Simulation summary

Compound	Space group	System	Functional	Remark	Result
Mo-for-Si substitution at the CSL interface of tetragonal MoSi2(110) and WC-type TaN(0001) (N-terminated)	-	substituting on the most open Si site, one antisite atom per 0.71 nm², matched at 4:9 surface cells, rotated by 0.1°, TaN strained by 2.8% and 2.5%	DFT (r2SCAN)	not checked against measurements; an idealized interface, with no sites tried inside the TaN; the antisite atom relaxes over 1 Å off that site	E_seg vs. substitutional solute in bulk MoSi2 (E_seg < 0: segregation favored) -2.62 eV
AlN	P63mc	ordered alloy with Ga on 1 of 2 Al sites, wurtzite structure, neutral AlGaN2 cell of symmetry P3m1, Ga fills whole (0001) planes, in tension along [0001], other stresses relaxed	DFT (r2SCAN)	-	transverse strain along [2-1-10] at 1% tensile strain -0.2 %; transverse strain along [2-1-10] at 2.5% tensile strain -0.4 %; transverse strain along [2-1-10] at 5% tensile strain -0.8 %; transverse strain along [2-1-10] at 7.5% tensile strain -1.0 %; transverse strain along [2-1-10] at 10% tensile strain -1.2 %; transverse strain along [2-1-10] at 12.5% tensile strain -1.3 %
α-cristobalite SiO2(101) with a single-silanol density of 4.9 nm⁻²	-	band of the Si-O stretch of OH bonded to Si (mixed with the motion of the slab's own bonds; one mode per cell) at the reacting site after the step O-HfCl3* + H2S → O-HfCl2(SH)* + HCl (earlier: HfCl4 binds at O-H and loses Cl as HCl), 1.6 nm² cell	r2SCAN+rVV10	not checked against measurements; the product may have lower forms	IR intensity per cell with the field normal to the surface 53 km/mol
a free-standing (101) film of 6 cation layers cut from tetragonal (P42/nmc) HfO2	-	indexed on a 3.6 × 3.6 × 5.2 Å cell, bare, doped with 1 N for O and 1 F for O per 45 Å² cell, dopants in the second cation layer	LDA on r2SCAN+rVV10 geometries	the same calculation in r2SCAN+rVV10 missed its lab check; includes the doped film's leaving its phase; the doped film is only metastable with the dopants in the middle	dopant segregation energy ΔE_seg from the middle of the film (negative when favoured) -0.831 eV per N
bare TiN(100) slab	-	reaction ZrCl4 → ZrCl3* + Cl* at a full inhibitor layer of butanethiol (bound by BuSH → C4H9S* + ½ H2; 5.6 per nm²), less one molecule per cell,, 1.78 nm² cell	rev-vdW-DF2//r2SCAN+rVV10	not checked against measurements; an unconfirmed saddle; its electronic state is in doubt; the inhibitors move aside, over an unknown barrier; the reference layer relaxed to a lower form	surface reaction barrier starting from the adsorbed state 1.35 eV
the gas-phase dissociation MoF5 → MoF4 + F	-	-	CCSD(T)//ωB97X-D3(BJ)	not checked against measurements; some of this molecule's thresholds have a large triples correction	bond cleavage energy at 0 K 4.02 eV
amorphous form of InGaZnO4	-	Ga atom (with a share of the trapped electrons; neighbours O at 1.96, 2.04, 2.10 and 2.20 Å; nearest metal In at 2.74 Å; 3.24 Å from the defect) at interstitial H (charge -1; as a hydroxyl; nearest metals Ga at 2.5 Å, Ga at 2.7 Å, In at 2.8 Å, Ga at 3.2 Å and Zn at 3.2 Å)	HSE06 ΔSCF on r2SCAN geometries	not checked against measurements; a learned potential made the glass; it may ionize in a larger cell; metals trap two of the electrons, and in HSE06 such forms are almost never as stable as charge +1; includes a lasting rearrangement of the glass; without the cell's charged background, about 0.2 eV higher per unit of positive charge	E_B(Ga 2p) − ⟨E_B(Ga 2p, defect-free film)⟩ -0.60 eV
Si(111), with one H on each top Si atom	-	etch step (*Si)SiF3 + H2O(g) → *SiH + SiF3(OH)(g) (H2O breaking the last Si-Si back bond), 1.15 nm² cell	transition-state theory on ωB97M-V//r2SCAN+rVV10	r2SCAN+rVV10 missed its lab check on barriers	base-10 logarithm of the forward rate per unoccupied site in s⁻¹, from the gas at 1 Torr, 25 °C -21.0; base-10 logarithm of the forward rate per unoccupied site in s⁻¹, from the gas at 1 Torr, 250 °C -11.0; base-10 logarithm of the forward rate per unoccupied site in s⁻¹, from the gas at 1 Torr, 600 °C -5.5; log10 k_ads→TS (s⁻¹) at 25 °C, adsorbed state as reactant -14.6; log10 k_ads→TS (s⁻¹) at 250 °C, adsorbed state as reactant -3.6
antipolar orthorhombic Pbca ZrO2	-	clamped to the polar phase's (001) plane at 0% biaxial strain, in its own lowest orientation	r2SCAN+rVV10	not checked against measurements	shortest pseudocubic lattice parameter 5.036 Å; intermediate pseudo-cubic cell parameter 5.061 Å; largest pseudocubic lattice parameter 5.271 Å
clean Mo(110)	-	reaction Mo(CO)6 → Mo(CO)5* + CO* at a full inhibitor layer of butyl(dimethylamino)dimethylsilane (bound by SiMe2(nBu)(NMe2) → SiC8H20N* + ½ H2; 2.0 per nm²), less one molecule per cell,, 1.54 nm² cell	r2SCAN+rVV10	-	shorter forming-or-breaking Mo-C distance at the TS 2.43 Å; max of the two reacting Mo-C distances at the TS 2.86 Å; transition-state Mo–Mo separation at the reaction centre 2.75 Å
gaseous Si(allyl)Cl3⁺	-	doublet, cation of: (allyl)trichlorosilane	ωB97X-D3(BJ)	-	Hirshfeld atomic charge of Si 0.41 e; Hirshfeld charge of the allyl group 0.60 e; lowest net atomic charge on Cl from Hirshfeld population analysis -0.01 e; maximum Hirshfeld atomic charge q_max(Cl) 0.01 e; Hirshfeld spin population on the Si atom 0.08; Hirshfeld spin population on the allyl ligand 0.86
hydroxylated hexagonal La2O3(0001) slab with a surface OH concentration of 10.0 nm⁻²	-	reaction OH* + BuSH → SBu* + H2O (BuSH = butanethiol), 1.20 nm² cell, gas at 10 Pa	transition-state theory on HSE06-D3(BJ)//r2SCAN+rVV10	r2SCAN+rVV10 missed its lab check on sticking probabilities; an upper limit; includes a rearrangement of the surface; no saddle was found; the slab has a lower form; the surface has many forms, and lower ones may exist	log10(net TOF / s⁻¹) at 150 °C, without competing reactions 4.4; log10(net TOF / s⁻¹) at 250 °C, without competing reactions 4.4; log10(net TOF / s⁻¹) at 350 °C, without competing reactions 4.3; log10(net TOF / s⁻¹) at 450 °C, without competing reactions 4.3
amorphous In-Ga-Zn-O (In:Ga:Zn = 3:1:1)	-	In atom (bonded to 5 O; 3.87 Å from the defect) at an O vacancy (charge +2; the missing O was bonded to 3 In; nearest metals In at 2.6 Å, In at 2.6 Å, In at 2.7 Å, In at 3.1 Å and In at 3.5 Å)	HSE06 on r2SCAN geometries	such values missed their lab check, which had only other elements; a learned potential made the glass	¹¹⁵In nuclear quadrupole coupling constant (C_Q) -151 MHz
the reaction Ru(EtCp)(dmpd)* → Ru(cyclo[C(CHCH3)CHCHCHCH])(dmpd)* + H* on Ru(0001) precovered with 5.0 O per nm²	-	1.59 nm² cell, dmpd: 2,4-dimethylpentadienyl	optB88-vdW//rev-vdW-DF2	the same calculation in rev-vdW-DF2 missed its lab check on clean surfaces' barriers; the barrier may be too high, as the path starts above the reactants' lowest state	transition-state energy relative to the adsorbed reactant 0.98 eV; E_TS(covered) − E_TS(clean), both relative to the gas phase 0.31 eV
acidic hydrolysis of Si(OH)2F-F with H3O⁺ in aqueous solution (Si–F bond scission)	-	3 further explicit waters, etchant at 1 mol/L, an alternative to the lowest path found, associative path	r2SCAN-D4/SMD//B3LYP-D4	this method missed its lab check; probably too high, as the hydronium must stay beside the bond	ΔG‡ at 25 °C (maximum rise in G from the reactants or any prior minimum) 81.1 kJ/mol
amorphous form of In2O3	-	O atom (bonded to 3 In; 2.94 Å from the defect) at an O vacancy (charge 0; the missing O was bonded to 4 In; nearest metals In at 2.0 Å, In at 2.0 Å, In at 2.4 Å, In at 2.7 Å and In at 4.0 Å)	DFT (r2SCAN)	such values missed their lab check; a learned potential made the glass; it may ionize in a larger cell	¹⁷O quadrupolar coupling constant C_Q 5.97 MHz; asymmetry parameter of the nuclear quadrupole interaction 0.76